Simulation summary

## HfZr2TiO8 (P-42m), +0.5% biaxial strain in the (100) plane
optPBE-vdW results
atomic volume: 11.2 Å3/atom

## KRb3H4Po4 (#44)
PBEsol results
remark: without LO-TO splitting
highest optical phonon frequency at Γ: 3962 1/cm